With LAK on r2SCAN geometries, we obtain for a Ga atom (neighbours O at 1.80, 1.85, 1.88 and 1.97 Å; nearest metal Zn at 2.94 Å; 4.08 Å from the defect) at an O vacancy (charge +1; the missing O was bonded to 2 In, 1 Ga and 1 Zn; nearest metals Ga at 1.8 Å, Zn at 2.3 Å, In at 2.4 Å, In at 3.1 Å and Ga at 3.7 Å) in low-density a-InGaZnO4 model with ρ = 5.24 g·cm⁻³ (remark: a learned potential made the glass; this form is never the stable one in HSE06) a net s spin on the atom (in its PAW sphere) of 0.004 electrons, a net p spin on the atom (in its PAW sphere) of 0.005 electrons and a net d spin on the atom (in its PAW sphere) of 0.002 electrons.

With r2SCAN+rVV10, we obtain for the reaction O-H* + SiMe3(NEt2) → O-SiMe3* + HNEt2 (SiMe3(NEt2) = (diethylamino)trimethylsilane) on OH-terminated amorphous SiO2 (4.1 OH nm⁻²) (1.45 nm² of surface per supercell) (remark: one patch of a glass that a learned potential made; the reference surface relaxed to a lower form; the slab has a lower form) a Bader charge of the reacting O atom at the transition state of -1.64 e, a Bader charge of the reacting H atom at the transition state of 0.39 e, a Bader charge of the reacting Si atom at the transition state of 2.99 e and a Bader charge of the reacting N atom at the transition state of -1.16 e.

With LDA on r2SCAN+rVV10 geometries, we obtain for a free-standing (101) slab of polar orthorhombic (Pca21) HfO2 with 8 cation layers (top and bottom surfaces each losing 3 O per 36 Å² cell and gaining 2 F per O lost, polar direction c) (remark: not checked against measurements) an energy of the crystal that it was cut from relative to the bulk monoclinic (P21/c) phase of 48.6 meV per cation.